First-principles data

## otherwise clean Ge(001)-(2×1) surface, reaction I* + H* → HI(g) (recombinative desorption) at neighbouring atoms of two dimers in one row (Ge-I and Ge-H), lateral cell area of 2.56 nm²
RPBE//r²SCAN+rVV10 results
remark: r2SCAN+rVV10 missed its lab check on barriers; no saddle was found
forward activation energy: 1.35 eV

## amorphous La2O3, reaction La-O + NH3 → La-NH2 + H-O of one molecule with one La-O bond, at one 2.34 Å bond picked as typical, with the attacked La bonded to 7 O, and the leaving O to 4 La at angles of 96°, 102° and 102° to the bond
rev-vdW-DF2 on r²SCAN+rVV10 geometries results
remark: barely checked against measurements; a learned potential made the glass; other bonds change too; probably about 0.2 eV too low, to judge by coupled cluster on molecules; the search is unsure in glasses with a metal; includes the molecule's move from another atom, where it may react more easily; the attacked bond doesn't fully break; a higher saddle may lie on the way
activation energy relative to the molecule's lowest-energy state next to the bond: 1.42 eV

## α-cristobalite SiO2(101) surface with 4.9 single silanol groups/nm², reaction B-O-H* + GaMe3 → B-O-GaMe2* + CH4 (next cycle's ligand exchange; following O-H* + BCl3 → O-BCl2* + HCl and then O-BCl2* + H2O → O-BCl(OH)* + HCl and then O-BCl(OH)* + H2O → O-B(OH)2* + HCl; the grafted B is bonded to one O of the surface), lateral cell size 1.63 nm²
RPBE//r²SCAN+rVV10 results
remark: r2SCAN+rVV10 missed its lab check on barriers
barrier height ΔE‡ referenced to the adsorbed reactant state: 0.65 eV
barrier height measured from the separated reactants: 0.79 eV
backward activation energy from the adsorbed product complex: 1.57 eV
overall barrier for reaction and desorption, taken as the largest uphill energy difference from any earlier to any later state: 0.79 eV

## (100) HfF4, ligand transfer F* + BCl3 → Cl* + BFCl2, which hands Cl to a top Hf atom (originally bonded to 6 F), A = 1.52 nm² per surface cell
RPBE//r²SCAN+rVV10 results
remark: r2SCAN+rVV10 missed its lab check on barriers
intrinsic barrier from the adsorbed state: 0.14 eV
backward barrier from the adsorbed product state: 0.07 eV

## Si(111), with one H on each top Si atom, etch step (*Si)3Si(OCH3) + HCl(g) → (*Si)2SiCl(OCH3) + *SiH (HCl breaking the Si-Si back bond), 1.15 nm² cell
HSE06-D3(BJ)//r²SCAN+rVV10 with a ωB97M-V cluster correction results
remark: r2SCAN+rVV10 missed its lab check on barriers
ΔE‡ relative to the adsorbed reactants: 2.00 eV
energy of the transition state with respect to the infinitely separated reactants: 1.70 eV
reverse activation barrier: 1.90 eV

## hydroxylated bixbyite In2O3(111), OH_br density = 3.4 nm⁻² (br = bridging), reaction O-ZnMe* + H2O → O-Zn(OH)* + CH4 (co-reactant's ligand exchange; following O-H* + ZnMe2 → O-ZnMe* + CH4; the grafted Zn is bonded to one O and one OH of the surface), lateral cell area of 1.78 nm²
HSE06-D3(BJ)//r²SCAN+rVV10 results
remark: r2SCAN+rVV10 missed its lab check on barriers
forward reaction barrier from the adsorbed state: 1.46 eV
E_TS − E(separated reactants): 0.44 eV
backward barrier from the adsorbed products: 1.02 eV

## monoclinic HfO2(-111) bearing 2.3 terminal OH and 2.3 bridging OH per nm² (hydroxylated), reaction O-H* + TaF5 → O-TaF4* + HF (first ligand exchange), lateral cell size 1.31 nm²
r²SCAN+rVV10 results
remark: this method missed its lab check on barriers; a higher saddle may lie on the way; a lower path may exist
barrier height ΔE‡ referenced to the adsorbed reactant state: 1.29 eV
barrier height measured from the separated reactants: -2.53 eV
reverse barrier from an intermediate: 0.72 eV
overall barrier for reaction and desorption, taken as the largest uphill energy difference from any earlier to any later state: 2.00 eV

## clean InAs(001) with the β2(2×4) reconstruction, reaction Si2H6(g) → SiH3* + SiH3* (dissociative adsorption; SiH3 goes to the In atom and SiH3 to the As atom) at a threefold atom at the trench's edge and the dimer atom that it bears (bare In and bare As), lateral cell area of 2.96 nm²
RPBE//r²SCAN+rVV10 results
remark: r2SCAN+rVV10 missed its lab check on barriers
forward reaction barrier from the adsorbed state: 1.29 eV
E_TS − E(separated reactants): 1.62 eV
E_a,overall (largest energy increase from any state to a later one): 1.62 eV